DFT results

compound, space group, case, theory, result
chalcopyrite CdGeP2, -, -, r2SCAN, calculated Kane energy at the minimum direct band gap 4.37 eV; calculated optical absorption edge minus bandgap 0.24 eV
Ca3Ti2ON4, Immm, -, r²SCAN+rVV10, calculated Kane energy at the minimum direct band gap 0.94 eV
SiCN, Pbcn, -, r²SCAN+rVV10, calculated Kane energy at the minimum direct band gap 2.40 eV
CdI2-type SnSe2, -, -, r²SCAN+rVV10, calculated Kane energy at the minimum direct band gap 0.21 eV; calculated optical absorption edge minus bandgap 0.57 eV
Na2SnI4, Cmcm, -, r²SCAN+rVV10, calculated Kane energy at the minimum direct band gap 3.46 eV
NaCuCO3, Pnma, -, r²SCAN+rVV10, calculated Kane energy at the minimum direct band gap 0.00 eV
Sr4SnTe5, Imm2, "gap: HSE06, wavelength: 589, thickness: 500", r2SCAN, calculated Kane energy at the minimum direct band gap 1.97 eV
KAgMg2F6, P4/mmm, -, r2SCAN, calculated Kane energy at the minimum direct band gap 0.00 eV
LiRaP, P4/nmm, -, r²SCAN+rVV10, calculated Kane energy at the minimum direct band gap 1.46 eV
CsCu3S2, P-3m1, -, r2SCAN, calculated Kane energy at the minimum direct band gap 2.64 eV
Li3YBi2Se2S4, P-3m1, -, r²SCAN+D4, calculated Kane energy at the minimum direct band gap 0.75 eV; calculated optical absorption edge minus bandgap 0.43 eV
Ca2BeN2, I4/mmm, -, r2SCAN, calculated Kane energy at the minimum direct band gap 0.00 eV